Calculated properties

With r2SCAN+rVV10, we obtain for MgK2SiTe2Se2 [P-421m, #113] an E_f of -1.0 eV per atom.